Simulation summary

Formula  Symmetry  System  Method  Remark  Result
(100)-oriented CaCo<sub>2</sub>B<sub>2</sub>N surface  I4/mmm, no. 139  5.1 Å film  HSE06  -  magnetization M 0.6 μB/atom
SrCa2In2Ge  Cmcm  (010) surface, 11.7 Å film  PBEsol  -  work function Φ 2.8 eV
TiMo<sub>3</sub>S<sub>2</sub>Se<sub>6</sub>  P3m1, no. 156  neutral missing sulfur atom (v<sub>S</sub>) (site 1 of 2), 48-atom cell, from the pure elements  LDA  doubtful: it includes the strain energy of another functional's geometry  defect formation enthalpy ΔH<sub>f</sub> 3.8 eV
Al<sub>7</sub>P<sub>2</sub>AsSb<sub>4</sub>  R3m, no. 160  germanium on the antimony site (Ge<sub>Sb</sub>) (site 1 of 4), 1 in 16  r²SCAN+D3(BJ)  doubtful: the moment doesn't fit the electron count, so bands are partly filled on this k-mesh  net spin magnetic moment per cell 0.555 Bohr magnetons; maximum site-projected spin moment 0.059 Bohr magnetons